DFT-LDA gives Mo (001) [#223] (8.1 Å slab) a computed band gap E_g of 0.00 eV. As measured, bulk Mo (Im-3m) has a band gap of 0 eV (a metal, no gap).

DFT (PBEsol) predicts that Ni substituting for Si (site 2 of 2) in FeSi2 [Cmce] (1 in 16) has an a-axis lattice constant of 9.805 Å, a unit-cell parameter b of 7.710 Å, a cell length c of 7.744 Å, a mean dopant-site bond length (CN = 9) of 2.433 Å and a ΔV/V (per-atom volumes) of 0.242 %.

DFT (PBEsol) gives the (110) surface of Ti4CuZn [P4/mmm] (6.2 Å film) a computed band gap E_g of 0.00 eV.

SCAN+rVV10 predicts that ZnAs2 (001) [#96] (19.3 Å slab) (remark: doubtful: it includes the strain energy of another functional's geometry) has a specific surface energy of 0.53 J/m^2.

DFT (PBEsol) gives BaNi3 [#166] an elastic stiffness constant C13 of 21.07 GPa, an elastic stiffness constant C33 of 131.3 GPa, an elastic stiffness constant C44 of 10.27 GPa and a VRH Poisson's ratio of 0.314.

hybrid DFT (HSE06) predicts that TiPdAl [#194] has a N(E) within ~0.2 eV of E_F of 0.544 states/eV per atom.

mBEEF predicts that a neutral Sb antisite on the Pt site (6-fold site) in CaPt7Sb2P2 [#139] (24 atoms/cell) (remark: doubtful: the average over energy may be far from the value at the Fermi level itself, and can even change the other way) has a N(E) within ~0.4 eV of E_F of 0.356 states/eV per atom.

GAM predicts that the (110) surface of Y5Ir4Ni [P4/mmm] (4.7 Å film) (remark: doubtful) has a N(E) within ~0.2 eV of E_F of 0.572 states/eV per atom.

DFT-LDA predicts that LaRhSb2 [#129] (remark: doubtful: it includes the strain energy of another functional's geometry) has a formation energy of -0.84 eV per atom.

PBEsol+DMFT gives CuAg2Ni3O6 [C2/m] a largest local d moment surviving at long times in the paramagnet of 1.315 Bohr magnetons, a largest equal-time local magnetic moment of any d shell of 1.627 Bohr magnetons and a quasiparticle mass renormalisation of 3.563.

hybrid DFT (HSE06) predicts that the (010) surface of Ga2V2O7 [C2/m] (4.3 Å film) has a CBM depth below vacuum of 3.90 eV.

DFT (PBEsol) gives K2VBr6 (001) [#12] (5.9 Å slab) a N(E) within ~0.2 eV of E_F of 0.721 states/eV per atom, a spin polarization near E_F of 100 % and a max. atomic spin moment m_s of 1.053 Bohr magnetons.

DFT (r2SCAN) gives Sc2FeSi2 [#12] a N(E) within ~0.2 eV of E_F of 0.586 states/eV per atom.

WC gives the (10-10) surface of RuAl6Si2 [P-62m] (5.8 Å film) a vacuum work function of 3.90 eV.

HSE06+D3 predicts that MgGa2Te4 [#166] has a computed min. direct gap of 0.689 eV.

optPBE-vdW predicts that Ge substituting for P (site 4 of 5) in In5GaP5As [P3m1] (1 in 20) (remark: doubtful: the moment doesn't fit the electron count, so bands are partly filled on this k-mesh) has a net spin magnetisation per cell of 0.556 Bohr magnetons and a max. atomic spin moment m_s of 0.094 Bohr magnetons.